We ran harmonic transition-state theory on RPBE//rev-vdW-DF2 on the reaction CHC(C)CH* → CHCC* + CH* on Mo(111) (remark: the barrier may be too low, as DFT didn't follow the whole path) and found that its 200 °C forward rate constant, log10(k/s⁻¹) is 5.6, its 300 °C forward rate constant, log10(k/s⁻¹) is 7.0, its 400 °C forward rate constant, log10(k/s⁻¹) is 8.0 and its 300 °C reverse rate constant per site at unit coverages, log10(k/s⁻¹) is 4.1.
When an In atom (neighbours O at 2.04, 2.04, 2.14, 2.15 and 2.31 Å; nearest metal Ga at 2.84 Å; 2.7 Å from the defect) at interstitial H (charge +1; as a hydroxyl; nearest metals Ga at 2.4 Å, Ga at 2.6 Å, In at 2.7 Å, In at 2.8 Å and In at 2.8 Å) in a-InGaZnO4 is calculated with LAK ΔSCF on r²SCAN geometries (remark: not checked against measurements; a learned potential made the glass; without the cell's charged background, about 0.2 eV higher per unit of positive charge), the E_B(In 3d) − ⟨E_B(In 3d, defect-free film)⟩ is 0.63 eV.
When substitutional V solute on the Rh site at a coherent (111) twin boundary in rhodium metal in Fm-3m is calculated with r²SCAN (remark: this method missed its lab check), the Δγ per 1% of sites (dilute random solution estimate) is -8.1 mJ/m².
When a 2-atom molybdenum nucleus on the clean monoclinic HfO2(-111) surface (lowest-energy structure found, unreacted with the surface) is calculated with r²SCAN+rVV10 (remark: this method missed its lab check), the energy per atom relative to the bulk metal is 3.32 eV and the per-atom atomization energy of the supported cluster, to free atoms and the bare surface is 2.67 eV.
We ran r²SCAN-D4//PBE0-D3(BJ) on the gas-phase reaction VH4 + NH3 → VH3(NH2) + H2 (remark: not checked against measurements; the reactants first form a complex; the barrier from the reactants' complex may be much higher) and found that its enthalpy of activation at 298 K (one step, relative to separated reactants) is -68.2 kJ/mol.
When sulfur replacing oxygen (SO) in beta-gallium(III) oxide (4i lattice site, nearest-neighbour shell of 3 Ga atoms, mean separation 1.91 Å) is calculated with r²SCAN with HSE06 band edges, the zero-phonon energy for electron capture at a centre of charge +2 is 2.48 eV, the relaxation energy E_rel (electron capture, initial charge +2) is 2.39 eV, the average phonon energy for electron capture in charge state +2 is 34 meV, the Huang–Rhys factor (lower bound) for electron capture in the +2 charge state is 70.3 and the classical electron capture barrier ΔE_b (initial charge +2) is 0.00 eV.
We ran r²SCAN+rVV10 on the reaction Si-O + H2O → Si-OH + H-O of one molecule with one Si-O bond in amorphous La2Si2O7 (at one 1.61 Å bond picked for a low transition state, with the attacked Si bonded to 4 O, and the leaving O to 1 Si and 2 La at angles of 115° and 144° to the bond, in the product) (remark: a learned potential made the glass; other bonds change too; the attacked bond doesn't fully break) and found that its r(Si_attacked–O_leaving) is 1.77 Å, its r(Si_attacked–O_molecule) is 1.83 Å, its O(molecule)–H(transferred) distance is 2.19 Å and its leaving O–transferred H separation is 0.98 Å.
We ran transition-state theory on rev-vdW-DF2//r²SCAN+rVV10 on the reaction Ru(tmm)(CO)3 → C7H5O3Ru* + H* (by C-H scission; Ru(tmm)(CO)3 = tricarbonyl(trimethylenemethane)ruthenium) at a full inhibitor layer of (dimethylamino)trimethylsilane (bound by SiMe3(NMe2) → SiC5H14N* + ½ H2; 2.0 per nm²), less one molecule per cell, on bare W(110) surface (1.48 nm² supercell, gas pressure 10 Pa) (remark: not checked against measurements; with estimated vibrations) and found that its log10 of the net turnover frequency in s⁻¹ at 150 °C, neglecting competing reactions is 4.2, its log10 of the net turnover frequency in s⁻¹ at 250 °C, neglecting competing reactions is 4.2 and its log10 of the net turnover frequency in s⁻¹ at 350 °C, neglecting competing reactions is 4.1.
We ran RPBE//r²SCAN+rVV10 on the reaction O-H* + O-Ru(C5H5)* → (O)2Ru* + CpH (later ligand exchange; following O-H* + RuCp2 → O-Ru(C5H5)* + CpH; the grafted Ru is bonded to one O and one OH of the surface) on amorphous SiO2 with 4.1 OH per nm² (1.45 nm² cell) (remark: not checked against measurements; one patch of a glass that a learned potential made) and found that its reaction energy to separated products at the most favorable site found is 2.58 eV.
When an O vacancy holding one H (charge 0; as H on metal; the missing O was bonded to 2 Ga and 1 Zn; nearest metals Ga at 1.9 Å, Ga at 2.0 Å, Ga at 2.5 Å, Zn at 2.5 Å and Zn at 3.1 Å) in amorphous Ga-Zn oxide (Ga:Zn = 1:5) is calculated with HSE06 (remark: not checked against measurements; a learned potential made the glass), the energy above the average of the two neighbouring charge states (positive values indicate a form that is never stable) is 1.28 eV.
When SiI2(CH3)2* dissociation to SiI(CH3)2* + I* at the (111) surface of copper is calculated with harmonic transition-state theory on r²SCAN+rVV10//rev-vdW-DF2 (remark: the same calculation in rev-vdW-DF2 missed its lab check on barriers), the 200 °C forward rate constant, log10(k/s⁻¹) is 8.4, the 300 °C forward rate constant, log10(k/s⁻¹) is 9.2, the 400 °C forward rate constant, log10(k/s⁻¹) is 9.8 and the log10 of the reaction probability per incident gas molecule at 300 °C is -0.1.
When an M-phase (P21/c) Hf0.5Zr0.5O2 (010) film with 3 layers of metal ions and vacuum on both sides (Hf and Zr ordered on alternating planes, unpassivated) is calculated with r²SCAN+rVV10 (remark: not checked against measurements; it may have no barrier to the lower form; only metastable), the mean bond length in cation plane 1 from the higher-E_vac surface is 2.044 Å, the mean bond length in cation plane 2 from the higher-E_vac surface is 2.104 Å and the mean bond length in cation plane 3 from the higher-E_vac surface is 2.049 Å.